Computed values

[HSE06] Sb2Te2S in R-3m, No. 166: calculated lowest direct bandgap = 0.46 eV
[r2SCAN] Ca7FePt24O48 in Cmmm, No. 65: ρ = 10.18 g/cm^3, energy relative to the most stable decomposition products = 7 meV/atom, E_coh per atom = 4.84 eV per atom
[a hydrogen-like model (on r²SCAN's band mass)] CuHg2BSe4 in I-4, No. 82, Cd_i center (remark: a hydrogen-like estimate): donor level below the CBM (HSE06) = 0.00 eV, depth of the deepest CTL from the closest band edge (HSE06 hybrid functional) = 0.01 eV
[r2SCAN] Ca2PdGe3(11-21) surface in P6/mmm, No. 191: specific surface energy = 0.94 J m-2
[r²SCAN+rVV10] KTl2BSe3(11-1) surface in P21/m, No. 11: specific surface energy = 0.26 J m-2
[the study of a defect (r²SCAN, against HSE06's band edges)] CuHg2AlS4 in I-4, interstitial H: defect formation energy at mid-gap under the most favorable growth conditions = 1.04 eV
[an optimally tuned hybrid (PBE-based, with a spin-orbit correction)] parakeldyshite (Na2ZrSi2O7): calculated lowest direct band gap minus fundamental band gap from the optimally tuned hybrid = 0.00 eV
[r2SCAN] Ti3Mn2Rh in P4/mmm, (203) surface: specific surface energy = 2.20 J m-2
[G₀W₀@r²SCAN, before the exciton] Ga2MoO6 in Pbcn, No. 60: calculated G0W0 band gap without excitonic effects = 3.27 eV
[r2SCAN] Hg2CdTe3 in Cc, No. 9: compression modulus = 40 GPa
[r2SCAN] NiFe2Se4 in C2/m, No. 12: ΔH_f = -0.30 eV per atom
[PBEsol] Zr6C5 in C2/m, No. 12: ρ = 6.57 g/cm^3, energy relative to the most stable decomposition products = -14 meV/atom, DOS at the Fermi level = 0.25 per eV per atom
[r²SCAN+rVV10] Na4SiO4 in P-1, No. 2, neutral V_Si center: change in total supercell magnetisation on introducing a vacancy = 0.00 μ_B
[r2SCAN] V8C7 in P4332, interstitial Cl: E_bind (single Cl interstitial) = -1.93 eV, relaxation volume of one Cl interstitial = 13.1 Å³, net cell magnetic moment change ΔM for one added Cl atom = 0.00 μ_B
[G₀W₀@r²SCAN, before the exciton] defect chalcopyrite HgIn2Te4 in I-4, No. 82: calculated G0W0 band gap without excitonic effects = 1.43 eV
[r2SCAN] FeBe3Cd4Sn8P16 in I-4, No. 82: mean atomic volume = 22.9 Å³/atom